1. K3Sc2NpTe6 (No. 12): r²SCAN+rVV10 shortest Sc–Te distance 2.97 angstrom, shortest Np–Te distance 3.13 angstrom, shortest K–Te distance 3.39 angstrom
2. K2Tb2US6 (No. 12): r²SCAN+rVV10 shortest U–S distance 2.71 angstrom, shortest Tb–S distance 2.75 angstrom, shortest K–S distance 3.20 angstrom
3. Sr3Cu2O4F2 (I4/mmm): DFT-r2SCAN shortest Cu–O distance 1.94 angstrom, shortest Sr–F distance 2.47 angstrom, shortest Sr–O distance 2.55 angstrom
4. ordered W0.25Mo0.75Cr (No. 47): DFT-r2SCAN shortest Mo–Cr distance 2.60 angstrom, shortest W–Cr distance 2.61 angstrom
5. Y6PtAg5 (No. 65): DFT-r2SCAN shortest Y–Pt distance 3.03 angstrom, shortest Y–Ag distance 3.06 angstrom
6. Sc3GaO (Pm-3m): DFT-r2SCAN shortest Sc–O distance 2.17 angstrom, shortest Sc–Ga distance 3.07 angstrom
7. LiUHfS4 (Imma): DFT-r2SCAN shortest Li–S distance 2.45 angstrom, shortest Hf–S distance 2.55 angstrom, shortest U–S distance 2.75 angstrom
8. SbNSe (P21/c): r²SCAN+rVV10 NN N–N separation 1.09 angstrom, shortest Sb–Se distance 2.56 angstrom